DFT-PBEsol gives TiRh4Zn2Ge (P4/mmm) a formation energy per atom of -0.68 eV/atom.

DFT-r2SCAN predicts that Y2Ag2Cd3 (C2/m) has a formation energy per atom of -0.32 eV/atom.

PET-OMAD-S (machine-learned potential) gives Zn3Lu4Ga (P4/mmm) a minimum optical phonon frequency ω_min at the Γ point (imaginary modes negative) of 51.27 cm⁻¹.

DFT-HSE06 predicts that Rb2TaBr2I4 (I4/mmm) (remark: doubtful: a missing or small moment may come from starting with too little spin, or none) has an average DOS within approximately ±0.2 eV of the Fermi level of 0.424 states/eV per atom.